DFT results

We ran RS-DDH on orthorhombic SrPb<sub>2</sub>Te<sub>2</sub>Se [Immm] and found that its calculated band gap is 1.41 eV. We ran BEEF-vdW on a neutral Rh-on-Zr antisite in ZrIrRhIn [I-4m2] (32-atom cell) and found that its density of states within about 0.4 eV of the Fermi energy is 0.384 states/eV per atom.